Simulation summary

formula; space group; case; functional; average nearest-neighbour interatomic distance [Å]; distance between the top and bottom atomic planes of the slab [Å]; minimum interatomic distance [Å]
(1 0 0) tetragonal Na3 Sn1 surface; I4/mmm; 9.6 Å thick film; PBEsol; 3.194; 7.675; 3.161
(101̄0) Ru surface; -; 9.4 Å thick film; PBE; 2.622; 7.612; 2.601